DFT results

| formula | system | theory | remark | l = 0 component of the spin population in the atom's PAW augmentation sphere [electrons] | p-orbital spin population in the atom's PAW sphere [electrons] |
|---|---|---|---|---|---|
| amorphous InGaZnO4 (cooled at 3 K/ps) | O atom (neighbours Ga at 1.81 Å (which has 4 O), Ga at 1.91 Å (6 O), In at 2.23 Å (6 O); H at 2.10 Å; 2.1 Å from the defect) at interstitial H (charge 0; as H on metal; nearest metals Zn at 1.7 Å, Ga at 2.2 Å, Ga at 2.7 Å, In at 2.9 Å and Zn at 3.2 Å) | HSE06 on r²SCAN geometries | a learned potential made the glass; this form is never the stable one in HSE06 | 0.005 | 0.105 |